One impact of a neutral 25 eV Ar atom on bare (0001) surface of β-Si3N4 in a reconstructed form (normally incident, offset 0.1 Å from the centre of the widest interatomic gap at the top, straight-line path 0.24 Å from the N 1.7 Å below the top and 1.54 Å from the Si 1.9 Å below the top, Ts = 0 K, depth positive into the host from its highest atom, negative above) was studied in r2SCAN molecular dynamics (remark: one trajectory, not a mean), where its nearest-neighbor distance of the projectile at t = 70.8 fs equals 2.65 Å, its nearest-neighbor distance of the projectile at t = 98.5 fs equals 2.49 Å, its nearest-neighbor distance of the projectile at t = 135 fs equals 2.85 Å, its nearest-neighbor distance of the projectile at t = 151.8 fs equals 2.94 Å, its nearest-neighbor distance of the projectile at t = 167.9 fs equals 3.07 Å and its nearest-neighbor distance of the projectile at t = 201.4 fs equals 3.55 Å.

The reaction PH3(g) + Cl* → PH2* + HCl(g) (exchange with a surface group; the two bonds swap partners) at a surface Ge atom on Cl-covered Ge(001)-2×1 (2.56 nm² supercell) was studied in ωB97M-V//r2SCAN+rVV10 with a CCSD(T) cluster correction (remark: not checked against measurements), where its activation energy from the adsorbed state equals 0.63 eV, its transition state energy with respect to the isolated reactants equals 0.46 eV, its reverse barrier from the adsorbed products equals 0.53 eV and its overall reaction barrier, maximum energy rise from any state to a subsequent state, including product desorption equals 0.63 eV.

amorphous CoSi (melt-quenched, begun with parallel moments) was studied in DFT-PBEsol (remark: a learned potential made the glass), where its approximate relative weight of Co states in the projected DOS at EF equals 94 % and its approximate relative weight of Si states in the projected DOS at EF equals 6 %.

Within TASK on r2SCAN geometries, As-doped ZnO (P63mc, 6.25% of Zn sites substituted, 2.6×10²¹ cm⁻³) (periodic array of neutral dopants, undoped r2SCAN lattice, site symmetry m, no SOC) (remark: not checked against measurements; the Fermi level is uncertain) is found to have a penetration of the Fermi level into the conduction band of 1.183 eV.

Within HISS, oxygen vacancy with incorporated hydrogen near the interface between amorphous HfO2 and the amorphous SiO2 beneath it (a-SiO2 side of interface 1, d = 5.5 Å) (remark: one site in one model; the passivant doesn't stay bonded at the defect; its depth differs with its charge; not checked against measurements) is found to have a H binding energy with EF at the conduction band edge of a-HfO2 (free-atom reference, positive = bound) of 3.03 eV.

Within RPBE on r2SCAN geometries, Pd on Al's site in Ru2Al3 (I4/mmm) (the lowest of the inequivalent sites) (remark: not checked against measurements) is found to have a solution energy of Pd relative to bulk Pd and bulk Al of 1.53 eV.

Al-terminated NiAl(100) with an adsorbed O atom was studied in RPBE//rev-vdW-DF2 (remark: the same calculation in rev-vdW-DF2 missed its lab check), where its formation energy referenced to gas-phase H2O and H2 equals -1.48 eV.

Within optB88-vdW//rev-vdW-DF2, the reaction SiCl4* → SiCl3* + Cl* on Ni-terminated δ-Ni2Si(100) (axes b < a < c) precovered with 15.3 Si per nm² (1.05 nm² cell) (remark: the same calculation in rev-vdW-DF2 missed its lab check on clean surfaces' barriers; it binds differently on the clean surface; the clean surface's value is doubtful) is found to have a transition-state energy relative to that on the clean surface, both referenced to the gas phase of 0.65 eV.

Within rev-vdW-DF2//r2SCAN+rVV10, the etch step (*Ge)(*Si)SiCl2 + Cl(g) → (*Ge)SiCl3 + *Si• (Cl• breaking the Si-Si back bond; once the site has reacted with 1 Cl2) on Si0.5Ge0.5(100)-(2×1), with one Cl on each dimer atom (1.22 nm² supercell) (remark: not checked against measurements; includes the strain of a crowded layer; one random arrangement of the alloy; the path was followed in a higher electronic state; without the halogen atom's spin-orbit coupling) is found to have an E(product) − E(separated reactants) of -2.37 eV.

A Be-on-B substitution neighboring a N-site vacancy in BN (boron nitride) (F-43m) (charge state -1, total spin 1/2, point group approx. Cs) was studied in hybrid DFT (HSE06), where its summed spin population Σρ(B) equals 0.81 electrons, its summed spin population Σρ(Be) equals 0.04 electrons and its summed spin population Σρ(N) equals 0.15 electrons.

Within HSE06-D3(BJ)//r2SCAN+rVV10, the reaction O-H* + TaF5 → O-TaF4* + HF (first ligand exchange) on hydroxylated monoclinic-phase HfO2(-111) at 2.3 terminal plus 2.3 bridging OH per nm² (cell area 1.31 nm²) (remark: not checked against measurements) is found to have a ΔE_ads of the pre-reaction complex (negative when bound) of -3.67 eV, an E_rxn (non-interacting reactants to non-interacting products) of -1.91 eV, an E_rxn at the preferred site among those considered (non-interacting reactants to non-interacting products) of -2.35 eV, a reaction energy from isolated reactants to adsorbed products (before desorption) of -2.44 eV and an energy required to desorb the gaseous product of 0.53 eV.

Within G0W0@ωB97X-D3(BJ)//ωB97X-D3(BJ), gaseous InH3(NH3) (name: amminetrihydridoindium) is found to have an EB of occupied level 1 (numbered from the HOMO, degenerate levels grouped) of 9.8 eV.